First-principles data

compound	space group	system	method	remark	result
the aqueous oxidation of the Si-Si bond of SiF-Si at a corner of a ten-atom cage cut from silicon and capped with H, as on a (111) face (a cluster model of silicon) by H2SO5	-	3 further explicit waters, etchant at 1 mol/L, its parts already together, one-step oxidation	ωB97M-V/SMD//B3LYP-D4	this method missed its lab check; the change with temperature is unreliable	overall free-energy barrier ΔG‡ (80 °C, largest climb from the reactants or any earlier minimum) 124.2 kJ mol⁻¹; log10(k_Eyring/s⁻¹) per bond at 80 °C with 1 mol/L pre-associated etchant -5.5; overall free-energy barrier ΔG‡ (130 °C, largest climb from the reactants or any earlier minimum) 134.4 kJ mol⁻¹; log10(k_Eyring/s⁻¹) per bond at 130 °C with 1 mol/L pre-associated etchant -4.5
Ni(111) with 1.2×10¹⁴ cm⁻² Cl adsorbed on the terrace	-	etch step *Ni + *Cl → NiCl(g) (the Ni is an adatom, and takes Cl from the terrace), 0.83 nm² cell	r²SCAN+rVV10	not checked against measurements	reaction energy with the adsorbed products as the final state 0.08 eV; reaction energy to the adsorbed product in its lowest form found 0.00 eV
Si-Ge bond breaking by OH⁻(aq) in SiGe modeled as a SiH2(GeH3)-GeH3 cluster	-	4 further explicit waters, etchant at 1 mol/L, associative path	r²SCAN-D4/SMD//B3LYP-D4	this method missed its lab check; no saddle was found, so a constrained structure stands in for it	G_rel(TS2) at 25 °C (Si–Ge bond rupture, isolated reactants = 0) 45.1 kJ mol⁻¹
α-cristobalite SiO2(101) surface with 2.4 trimethylsiloxy and 2.4 OH groups per nm²	-	those unreacted O-H bonds that were held in place (3 per cell) around the step O-H* + SiMe3(NMe2) → O-SiMe3* + HNMe2, 1.6 nm² cell	finite-field PBEsol	not checked against measurements; one of several forms of this termination; the product may have lower forms; each bond is taken as a local mode	total IR intensity of their stretching modes after the reaction step (electric field normal to the surface) 12 km/mol
(110) surface of CuCl	-	reaction Cu* + Cl* + C2H6(g) → Cu(C2H5)* + HCl(g) at a top Cu atom (originally bonded to 3 Cl), 1.60 nm² cell	ωB97M-V//r²SCAN+rVV10	not checked against measurements; the whole slab distorted, so it may not be the real surface	energy of reaction for ligand uptake 2.07 eV
ZrO2(-111) (monoclinic, hydroxylated, bridging OH at 4.5 nm⁻²)	-	C atom (bonded to 3 H and O) of intact adsorbed SiMe3(OMe), coverage 0.75 per nm²	HSE06 ΔSCF on r²SCAN+rVV10 geometries	not checked against measurements; a bond of the surface opens	C 1s binding energy shift with respect to C bonded to 3 H and O in gaseous methoxytrimethylsilane -0.94 eV
amorphous oxide with a metal composition of In:Ga:Zn = 1:3:2	-	Ga atom (bonded to 4 O; to 6 O without the defect; 2.25 Å from the defect) at an O vacancy with one H 2.5 Å away (charge -1; as H on metal; the missing O was bonded to 2 In, 1 Ga and 1 Zn; the metals nearest to the vacant site are In at 1.8 Å, In at 1.9 Å, Ga at 2.3 Å, Zn at 2.5 Å and Zn at 3.7 Å)	HSE06 on r²SCAN geometries	such values missed their lab check; a learned potential made the glass; metals trap two of the electrons, and in HSE06 such forms are almost never as stable as charge +1	⁷¹Ga quadrupole coupling constant (C_Q) 30.5 MHz
the reaction HI* → H* + I* on Ru(0001) precovered with 3.1 Me-amd per nm²	-	1.59 nm² cell, Me-amd: N,N'-dimethylacetamidinate	rev-vdW-DF2	this method missed its lab check on clean surfaces' barriers; the clean surface's value is doubtful; the saddle is mainly another motion than the bond's breaking; it binds differently on the clean surface; the clean surface's cell may differ in width	transition-state destabilization relative to the clean surface, both energies referenced to the gas (positive = less stable) 0.70 eV
C	Fd-3m	vanadium (V, which isn't a vacancy) on C's site, charge -1, spin 1, about Td symmetry, nucleus: C with 4 C at 1.52 to 1.55 Å, 3.92 Å from the atom with the most spin, mean of 12 alike	PBEsol on HSE06 geometries	-	isotropic HFCC for ¹³C -0.12 MHz; b(¹³C) (where A∥ = a + 2b) 0.33 MHz; net unpaired spin inside the atomic Voronoi polyhedron 0.002 electrons
SiCl adsorbed on the Ru/Si-terminated (110) facet of RuSi with CsCl-type structure at an P precoverage of 6.2 per nm²	-	0.97 nm² cell	rev-vdW-DF2	-	nearest-neighbour distance from adsorbate Si to surface Si 2.28 Å; minimum adsorbate–surface Si–Ru distance 2.38 Å; Si–Cl bond length in the adsorbate 2.06 Å
Ge	-	Al at a substitutional site next to S at a substitutional site (AlGe–SGe), in its lowest form at each charge	HSE06	-	relaxation volume at charge +1, Fermi level at the top of the valence band 1.9 Å3; V_rel (q = +1, EF = CBM) 10.0 Å3; rate of change of the formation energy with equibiaxial tensile strain in (001), charge +1, Fermi level at the top of the valence band -11 meV/%; strain derivative of the defect formation energy for uniaxial stress along [110] (tensile strain positive), charge state +1, EF at the VBM, minimum over defect orientations -11 meV/%; upper limit over orientations of the formation energy vs. tensile strain slope, uniaxial stress along [110], charge +1, Fermi energy at the valence band edge 0 meV/%
clean InAs(111)B-(2×2) surface	-	reaction InCl(g) → InCl* (adsorption of a growth species), 1.92 nm² cell	ωB97M-V//r²SCAN+rVV10	not checked against measurements	energy change on adsorption ΔE -0.80 eV
GeS2 glass	-	reaction S-S + H2 → S-H + H-S of one molecule with one S-S bond, at one 2.05 Å bond picked for a low transition state and as typical, with the attacked S bonded to 1 S and 1 Ge, and the leaving S to 1 S and 1 Ge at an angle of 100° to the bond	r²SCAN+rVV10	this method missed its lab check on reaction energies; a learned potential made the glass; includes a lasting rearrangement of the glass	product-state energy with the free molecule plus empty glass as the zero of energy (negative = more stable) -0.46 eV
reconstructed bare monoclinic HfO2(001) with O then replaced by 2 F at 2.8 per nm²	-	recoil ejection of HfF2 from the surface, kick along the outward normal to the group HfF2 as a whole with ligands that it shared with its neighbours, which has 4 Hf-O and 2 F-Hf bonds to the surface and whose Hf lies 1.21 Å below the highest atom, 1.06 nm² cell at 0 K	RPBE on r²SCAN geometries	not checked against measurements; may be of another electronic state than r2SCAN's	energy to remove a neutral HfF2 fragment to infinity without any relaxation 14.90 eV
As2Se3	C2/m, #12	Al interstitial (Al_i)	r²SCAN+rVV10 with HSE06 band edges	a lower state may be missing; a further charge may be stable; this method missed its lab check	lowest charge state that is stable 0.00 e
α-quartz GeO2	-	Ag at the Ge position (AgGe)	r²SCAN with HSE06 band edges	a further charge may be stable	highest stable defect charge state 3 e; lowest charge state that is stable -3 e
H_O-doped α-Ga2O3 (R-3c) at 2.08% O-site occupancy (1.3×10^21 cm^-3)	-	periodic array of neutral dopants, at the undoped r2SCAN lattice, no spin-orbit coupling	HSE06 on r²SCAN geometries	this method missed its lab check	optical effective mass of the undoped host in the rigid-band approximation at the same electron concentration 0.422 m₀; unscreened ħω_p (undoped host, rigid bands, same electron concentration) 2.06 eV
Au	Fm-3m	free-standing 1.19 nm thick (111) film, 5 atomic layers, with 6.8 O atoms/nm² adsorbed in an ordered layer on the top face	r2SCAN	partly reconstructed from the ideal cut; the adsorbed layer is unstable against desorbing as molecules	relaxed interlayer distance between layers 1 and 2 from the top 2.648 Å; relaxed interlayer distance between layers 2 and 3 from the top 2.389 Å; relaxed interlayer distance between layers 3 and 4 from the top 2.368 Å
indium phosphide InP	F-43m, #216	In substituting for P at the P core of a 30° Shockley partial, Burgers vector 1/6⟨112⟩, line along ⟨110⟩, glide plane (111), core structure: glide set, with its core atoms paired along the line, one defect per 16.7 Å of line	r2SCAN	this method missed its lab check in Si	defect–dislocation binding energy at EF = EV + 0.49 eV, positive for attraction 1.50 eV; defect–dislocation binding energy at EF = EV + 0.99 eV, positive for attraction 1.46 eV
C diffusion along the coincidence interface of Rh(111) with bcc Ta(110)	-	matched at 6:5 surface cells, rotated by 19.5°, Ta strained by -0.4% and -2.4%	PBEsol	the same calculation in r2SCAN missed its lab check; an idealized interface; the defect probably lies lower away from the interface	energy of C in the interstitial position above its ground-state configuration there 0.00 eV
zircon (ZrSiO4)	-	Al at the Si position next to a H interstitial (Al_Si–H_i), charge -1, spin 1/2, about C1 symmetry, nucleus: Si with 4 O at 1.62 to 1.63 Å, 2.98 Å from the atom with the most spin	HSE06	this charge is never the stable one	net unpaired spin inside the atomic Voronoi polyhedron 0.000 electrons
SiO2/Si0.75Ge0.25(001) system with the in-plane lattice parameter fixed to that of Si	-	Si atom (bonded to 4 Si at 2.34 to 2.63 Å; 2.1 Å from the defect's centre; 3.5 Å into the Si0.75Ge0.25 from the interface) at a Ge vacancy (charge 0; 2.1 Å into the Si0.75Ge0.25 from the interface) in a stack	PBEsol ΔSCF on HSE06 geometries	atoms' shifts narrowly missed their lab check; one small model of the interface; the alloy is an ordered stand-in; the frozen core made Si's shifts 12% too large in test molecules	Si 2p BE shift (reference: mean line position inside defect-free Si0.75Ge0.25) -0.38 eV; Si 2p initial-state shift with respect to the average binding energy in the interior of the Si0.75Ge0.25 without the defect -0.34 eV; contribution of final-state effects to the silicon 2p XPS peak shift from the mean position inside the Si0.75Ge0.25 without the defect -0.04 eV
fivefold-coordinated site on the α-AlF3 (01-12) surface	-	reaction Al(tfac)2* + F* → Al vacancy + AlF(tfac)2(g) (tfac = trifluoroacetylacetonate) at a top Al atom (originally bonded to 5 F), 1.92 nm² cell	rev-vdW-DF2//r²SCAN+rVV10	not checked against measurements; a state may be metastable	ΔE_des of the etch product 4.18 eV
Si	-	Bi at a substitutional site next to a Cl interstitial (Bi_Si–Cl_i), net spin 0 μB at charge +2 and 1 μB at charge +1	HISS	one charge is never the lowest (negative U); the pair isn't bound at some charges; from an extrapolated curve; such barriers missed their lab check, and real ones can be far lower	classical barrier for hole capture at charge state +1 (configuration-coordinate diagram) 0.19 eV